LAK on r²SCAN geometries predicts that a Ga atom (bonded to 4 O; 3.93 Å from the defect) at an O vacancy holding two H (charge 0; as two H on metals; the missing O was bonded to 2 In and 1 Zn; nearest metals In at 2.1 Å, In at 2.5 Å, Zn at 2.5 Å, Zn at 2.6 Å and Zn at 3.7 Å) in underdense amorphous InGaZnO₄ of density 4.75 g/cm³ (remark: such values missed their lab check; a learned potential made the glass) has a ⁷¹Ga QCC (C_Q) of -17.2 MHz.